Calculated properties

Task: estimate the r2SCAN result for Ca3STe2 [P6_3/mmc].
Answer: mean electron mass 0.47 electron masses

Task: estimate the r²SCAN+D3(BJ) result for a two-dimensional crystal of PH4Br [P4/nmm] (3 monolayers).
Answer: mean electron mass 0.77 electron masses